First-principles data

formula & system & theory & remark & segregation energy from a substitutional site in bulk TiSi2 (negative if bound) [eV] \\
\hline
substitutional P on Si sites at the (113) twin boundary of C54-TiSi$_{2}$ & substitution at the Si position 2.8 Å out of the GB plane, 1 solute/0.72 nm², a-axis shortest, c-axis longest & r²SCAN & not checked against measurements & -0.06 \\